Computed values

crystal & system & theory & remark & net Cu GPC at 100 °C [atoms/nm²] & net Cu GPC at 200 °C [atoms/nm²] \\
\hline
AB thermal ALD cycle for Cu on Cu(111) with A = Cu(P(CH₃)₃)Cp and B = (CH₃)₃CNH₂ & doses: 10 Pa for 2 s then 100 Pa for 10 s, with 5 s purges & a mean-field microkinetic model on optB88-vdW//rev-vdW-DF2 (worse than guessing on published processes) & this model missed its lab check; the precursor already loosens a ligand as it lands; the model has no sink for the precursor's carbon, so any that stays limits growth; no growth of Cu; that may be false, as this functional puts deposition too far uphill & 0.00 & 0.00 \\